Simulation summary

Compound & Space group & Functional & Remark & Result \\
\hline
At3 Ca1 K1 & No. 194 & PBEsol & - & harmonic average of the effective mass of holes over crystal directions 0.767 mₑ \\
K2HgBr3Cl & Cm & PBEsol & doubtful & harmonic average of the effective mass of holes over crystal directions 1.275 mₑ \\
In4GaBP6 & C222 & PBEsol & - & harmonic average of the effective mass of holes over crystal directions 0.164 mₑ; Hill-averaged shear modulus G$_{H}$ 39.39 GPa; Hill-averaged Young's modulus 101.3 GPa; ν$_{H}$ 0.285; empirically predicted hardness H$_{V}$ 5.949 GPa \\
Al3 As5 In2 & No. 44 & TM & - & harmonic average of the effective mass of holes over crystal directions 0.208 mₑ \\
Cd1 K1 P1 & No. 187 & PBEsol+D3(BJ) & - & harmonic average of the effective mass of holes over crystal directions 0.196 mₑ \\
Ca1 La1 Li1 S3 & No. 12 & r²SCAN+rVV10 & - & harmonic average of the effective mass of holes over crystal directions 1.482 mₑ \\
Al3 As2 Sb1 & No. 44 & LDA & doubtful & harmonic average of the effective mass of holes over crystal directions 0.207 mₑ \\
Al4 Ga1 N3 O3 & No. 25 & MS0 & doubtful & harmonic average of the effective mass of holes over crystal directions 2.426 mₑ \\